First-principles data

crystal; space group; system; expt.; theory; remark; result
CdHg2SeTe2(010) slab; #36; 7.8 Å thin film; -; r2SCAN+D4; -; IP 5.37 eV
Rb5K3Th2Se8; #1; -; -; r2SCAN+SOC; doubtful: it includes the strain energy of another functional's geometry; E_form -1.60 eV per atom
HfNb2WN4(11-20) slab; #187; 5.9 Å thin film; -; HSE06; -; calculated band gap 0.00 eV
SrAgBi; #216; -; -; TM; doubtful: it includes the strain energy of another functional's geometry; E_form -0.50 eV per atom
cadmium monoxide(10-10) slab; #194; 10.0 Å thin film; CdO (Fm-3m): mean surface energy = 0.5 J/m² (rough surface enthalpy from heat of dissolution of powder, heat of solution calorimetry); HSE06; -; surface energy 0.78 J/m2
CoSi4; #139; palladium dopant on a cobalt site, 1 of 5 replaced; -; AM05; doubtful: it includes the strain energy of another functional's geometry; substitutional energy 1.62 eV
B2 IrAl; Pm-3m; Zn substituting for Ir, 1 in 16; -; r²SCAN; -; substitutional energy 2.01 eV
BaCoF6(11-20) slab; #166; 3.6 Å thin film; -; PBEsol; doubtful; EA 7.03 eV
Mg2HfO4; C2/m; (110) surface, 12.6 Å film; -; rMGGAC; -; IP 5.87 eV
Sc2PdAu; P4/mmm; neutral Sc-on-Au antisite, 32-atom cell; -; SOGGA11; -; mean density of states in a window of roughly ±0.4 eV centred on E_F 0.796 states/eV per atom
CaLa2Ni4Ga2; C2/m; (010) surface, 4.1 Å film; -; PET-OMat-S (machine-learned potential); -; surface energy 0.94 J/m2
SrPuO4; #166; -; -; r²SCAN; doubtful: it includes the strain energy of another functional's geometry; E_form -3.02 eV per atom